With r2SCAN+rVV10, we obtain for the manganese tantalum selenide Mn2TaSe6 (space group R-3) a density of 6.40 g/cm³, an energy above competing phases of 35 meV/atom, a cohesive energy of 4.24 eV/atom and a states at Fermi level of 0.34 per eV per atom. Calculations on the lithium cobalt nitride LiCoN (space group Pnma) with r2SCAN yield a density of 4.39 g/cm³, an energy above competing phases of 14 meV/atom and a cohesive energy of 3.95 eV/atom. With r2SCAN, we obtain for B2 AlNi (space group Pm-3m) a density of 6.06 g/cm³, an energy above competing phases of -57 meV/atom, a cohesive energy of 4.80 eV/atom and a states at Fermi level of 0.39 per eV per atom. In experiments on it, the density is 5.9 g/cm³ (298 K). With r2SCAN+rVV10, we obtain for the magnesium vanadium nitride Mg4VN4 (space group P-1) a density of 3.30 g/cm³, an energy above competing phases of 53 meV/atom and a cohesive energy of 4.53 eV/atom. With r2SCAN, we obtain for Ag3GeO4 (space group P-43n) a density of 6.98 g/cm³, an energy above competing phases of 21 meV/atom, a cohesive energy of 3.74 eV/atom and a states at Fermi level of 0.34 per eV per atom. With r2SCAN, we obtain for the Sr-Pd-In compound SrPdIn (space group Pnma) a density of 6.86 g/cm³, an energy above competing phases of -16 meV/atom, a cohesive energy of 3.48 eV/atom and a states at Fermi level of 0.49 per eV per atom. With r2SCAN+rVV10, we obtain for CsClF2 (space group R-3m) a density of 4.07 g/cm³, an energy above competing phases of -82 meV/atom and a cohesive energy of 2.87 eV/atom. With r2SCAN+rVV10, we obtain for MgCu2SiTe4 (space group I-4) a density of 5.21 g/cm³, an energy above competing phases of 39 meV/atom and a cohesive energy of 3.40 eV/atom. Calculations on 4H-MnBaO3 with r2SCAN yield a density of 6.31 g/cm³, an energy above competing phases of 13 meV/atom and a cohesive energy of 5.36 eV/atom. In experiments on MnBaO3 (β, hexagonal, P63/mmc), the density is 6.11 g/cm³ (X-ray density). Calculations on the strontium rhodium zirconium oxide Sr8RhZr7O24 (space group P-1) with r2SCAN0 yield a density of 5.64 g/cm³ and an energy above competing phases of 5 meV/atom. With r2SCAN, we obtain for the Mo-Ni-Ir compound MoNi2Ir (space group Pnma) a density of 13.36 g/cm³, an energy above competing phases of -5 meV/atom, a cohesive energy of 5.69 eV/atom and a states at Fermi level of 0.69 per eV per atom. Calculations on the palladium bismuth telluride Pd2BiTe (space group P-6m2) with r2SCAN+rVV10 yield a density of 10.43 g/cm³, an energy above competing phases of -7 meV/atom, a cohesive energy of 3.85 eV/atom and a states at Fermi level of 0.46 per eV per atom. With r2SCAN, we obtain for weberite-type NbSm3O7 (space group Cmcm) a density of 7.16 g/cm³ and an energy above competing phases of 12 meV/atom. With r2SCAN, we obtain for In8SbAs7F48 (space group R-3) a density of 4.21 g/cm³, an energy above competing phases of 280 meV/atom and a cohesive energy of 3.55 eV/atom. With r2SCAN+rVV10, we obtain for the lithium cerium chloride Li2CeCl6 (space group P-31m) a density of 2.83 g/cm³, an energy above competing phases of 20 meV/atom and a cohesive energy of 3.92 eV/atom. With PBEsol, we obtain for the hafnium nickel germanide Hf4NiGe4 (space group C2/m) a density of 11.64 g/cm³, an energy above competing phases of 30 meV/atom and a states at Fermi level of 0.52 per eV per atom. Calculations on the potassium zinc oxide K2ZnO2 (space group Ibam) with r2SCAN+rVV10 yield a density of 3.56 g/cm³, an energy above competing phases of -19 meV/atom and a cohesive energy of 3.37 eV/atom. Measurements on it find a density of 3.45 g/cm³ (single crystal, X-ray density). Calculations on the aluminum germanide Al6Ge5 (space group R-3c) with r2SCAN+rVV10 yield a density of 3.97 g/cm³, an energy above competing phases of 47 meV/atom and a cohesive energy of 3.84 eV/atom. Calculations on the lanthanum cobalt antimonide La2CoSb4 (space group P-4m2) with r2SCAN yield a density of 6.96 g/cm³, an energy above competing phases of 79 meV/atom, a cohesive energy of 4.10 eV/atom and a states at Fermi level of 0.45 per eV per atom. With r2SCAN, we obtain for the barium zinc oxide BaZnO2 (space group Cmcm) a density of 6.29 g/cm³, an energy above competing phases of 6 meV/atom and a cohesive energy of 4.55 eV/atom. With r2SCAN, we obtain for the strontium cobalt oxide Sr4Co3O10 (space group P21/c) a density of 5.48 g/cm³, an energy above competing phases of -2 meV/atom and a cohesive energy of 5.08 eV/atom. With r2SCAN, we obtain for A15 Mo3Os (space group Pm-3n) a density of 12.94 g/cm³, an energy above competing phases of 26 meV/atom, a cohesive energy of 6.24 eV/atom and a states at Fermi level of 0.91 per eV per atom. In the lab, it shows a density of 13.1 g/cm³ (approximate). Calculations on Ba4Zn4N (space group I4/mmm) with r2SCAN+rVV10 yield a density of 5.17 g/cm³, an energy above competing phases of 84 meV/atom, a cohesive energy of 2.55 eV/atom and a states at Fermi level of 0.72 per eV per atom. Calculations on the nickel manganese oxide NiMn3O8 (space group R-3m) with r2SCAN+U+rVV10 yield a density of 4.73 g/cm³ and an energy above competing phases of 130 meV/atom.